DFT results

Calculations on the H-transfer step from adsorbed Ru(CH3) to the Ru(0001) surface, Ru(CH3)* → Ru(CH2)* + H* with optB88-vdW//rev-vdW-DF2 (remark: the same calculation in rev-vdW-DF2 missed its lab check) yield an energy barrier for the surface reaction from the adsorbed initial state of 0.64 eV.
Calculations on SiCH3(ads) → CH3(ads) + Si(ads) on Mo(110) at a C precoverage of 12.5 nm⁻² (A = 1.12 nm²) with r²SCAN+rVV10//rev-vdW-DF2 (remark: the same calculation in rev-vdW-DF2 missed its lab check on clean surfaces' barriers; the surface itself rearranges; the layer rearranges into a lower form than its reference; the layer has a lower arrangement that the search missed; the barrier may be too high, as the path starts above the reactants' lowest state; counts from the reactant's rearranged layer; the top may be too high, as its layer is in a higher form than the reactant's; may include a further rebuilding of the surface; the barrier may be too low, as DFT didn't follow the whole path) yield an energy barrier for the surface reaction from the adsorbed initial state of 1.85 eV.